Formula; Space group; Functional; Result
barium orthotellurate; Fm-3m, #225; DFT-r2SCAN; "NN Te–O separation 1.93 Å; NN Ba–O separation 2.49 Å"
BaSrIrO4; I4mm, #107; DFT-HSE06; theoretical electronic band gap 0.00 eV
PbCdO3; Pnma; r2SCAN shifted to the HSE06 gap; "refractive index at 589 nm for light polarized along a 2.65; n (E ∥ b, λ = 589 nm) 2.51; index of refraction along c at a wavelength of 589 nm 2.64"
Ca2AgAu; Pmc21, #26; DFT-r2SCAN; theoretical SOC-corrected band gap 0.00 eV